Simulation summary

NaBaSbS3 [P21/c]
functional: r2SCAN meta-GGA
energy of formation: -1.37 eV/atom